BaAg2SiSe4 in I222 was studied in DFT-HSE06, where its hole eff. mass (directional harmonic avg.) equals 0.377 m_0.
Within DFT-PBEsol, monoclinic PbThRbCsS4 in P2/m, #10 is found to have a lowest ω_opt(Γ) (< 0 if imaginary) of 43.03 cm^-1.
BaAg2GeSSe3 in P1 (-2% uniaxial strain along [100]) was studied in DFT-r2SCAN (remark: without LO-TO splitting), where its highest phonon wavenumber at q = 0 (without LO–TO splitting) equals 377 cm^-1.
tetragonal ordered Mg0.8Zn0.2S0.8Te0.2 in I-4, #82 was studied in DFT-HSE06, where its calculated band gap equals 3.69 eV.
Within DFT-HSE06, monoclinic InCd2NaSe3S in Cm, #8 is found to have a mean atomic volume of 28.8 Å³/atom.
Within PET-OMat-S (machine-learned potential), orthorhombic Sn3Co2Mn in Cmmm, #65 (biaxially strained by +2% in the (100) plane, cell otherwise fixed) (remark: without LO-TO splitting) is found to have a highest phonon wavenumber at q = 0 (without LO–TO splitting) of 226 cm^-1.
trigonal Al5GaPAs5 in P3m1, #156 was studied in DFT-r2SCAN, where its a equals 3.980 Å, its cell parameter along the c axis equals 19.65 Å, its density ρ equals 3.759 g/cm^3, its ⟨dNN⟩ equals 2.433 Å, its minimum first-shell distance around P equals 2.384 Å and its distance from P to its farthest first-shell neighbor equals 2.415 Å.
tetragonal CdAs2 in I4_122, #98 was studied in M06-HF, where its calculated minimum direct band gap equals 5.366 eV.
monoclinic Bi2Si2O7 in C2/m, #12 was studied in r²SCAN+D3(BJ)-ATM (remark: without LO-TO splitting), where its highest phonon wavenumber at q = 0 (without LO–TO splitting) equals 1051 cm^-1.
tetragonal PbZnTi2 in P4/mmm, #123 (in the unit cell of Ti2ZnGa) was studied in DFT-r2SCAN, where its lowest ω_opt(Γ) (< 0 if imaginary) equals 160.8 cm^-1.
Within vdW-DF, trigonal Sn2ZrS2Se4 in P3m1, #156 is found to have a formation energy per atom of -0.79 eV atom⁻¹.
Within DFT-r2SCAN, orthorhombic AlAg3 in Cmmm, #65 (in the unit cell of Zn3Al) is found to have a lowest ω_opt(Γ) (< 0 if imaginary) of 55.88 cm^-1, an electron-phonon coupling strength λ of 0.229 and a mean free path of electrons at room temperature of 24.46 nm.
cubic ZnSrBaTeO6 in F-43m, #216 was studied in LDA+U, where its Voigt–Reuss–Hill shear modulus equals 76.68 GPa, its Young's modulus E in the Hill approximation equals 196.4 GPa, its elastic stiffness coefficient c11 equals 231.0 GPa, its elastic stiffness coefficient c12 equals 108.2 GPa and its elastic stiffness coefficient c44 equals 89.00 GPa.
Au10ZnAg in C2/m was studied in PBEsol+D3(BJ) (remark: doubtful: it includes the strain energy of another functional's geometry), where its formation energy per atom equals -0.03 eV atom⁻¹.
K4Na2Li2Te3Se in Fmm2 was studied in DFT-PBEsol, where its Voigt–Reuss–Hill shear modulus equals 10.71 GPa, its Young's modulus E in the Hill approximation equals 27.27 GPa, its highest Gamma-point phonon wavenumber of the calculated cell equals 282.0 cm^-1, its ΔE_mix vs. P-4m2 K2NaLiTe2 and P-4m2 K2NaLiSe2 equals 7.219 meV per atom, its ν (Hill average) equals 0.273 and its longitudinal wave velocity of the polycrystalline aggregate equals 3.338 km/s.
Within AM05, Ti4RuIrSi4 in C2/m is found to have a density of states within about 0.4 eV of the Fermi energy of 0.726 states/eV per atom.